Computed values

At the PBEsol ΔSCF on r2SCAN+rVV10 geometries level, an N atom (bonded to 2 C and Hf, and to Zn of the surface) of intact adsorbed HfCp(NMe2)3 on hydroxylated wurtzite ZnO(0001), with 5.6 bridging OH per nm² (coverage 0.92 per nm²) (remark: not checked against measurements; the slab has an unscreened polarization field; partly dissociated, with a bond stretched by over 18%; a bond of the surface opens) shows a core-level N 1s binding-energy shift relative to N bonded to 2 C and Hf in gaseous HfCp(NMe2)3, a mean over 3 such atoms of -1.84 eV.
According to HSE06 ΔSCF on r2SCAN+rVV10 geometries, an N atom (in C8H21HfN2; bonded to 2 C and Hf; one of 2 alike) of the adsorbed product of the step O-Hf(NEt2)3* → O-HfH(NEt2)2* + EtN=CHMe (earlier: Hf(NEt2)4 binds at O-H and loses NEt2 as HNEt2) on SiO2(101) (α-cristobalite, single SiOH: 4.9 nm⁻²) (adsorbed at a surface density of 0.61 × 10¹⁴ per cm²) (remark: not checked against measurements; the product may have lower forms) has a N 1s XPS chemical shift relative to N bonded to 2 C and Hf in gaseous TDEAH, Hf(NEt2)4 of 0.08 eV.